formula  symmetry  system  method  work function Φ [eV]
La6PSb5(010)  #12  13.5 Å thick film  DFT (LDA)  3.90
AgInSn3(001)  #12  11.6 Å thick film  DFT-PBEsol  4.08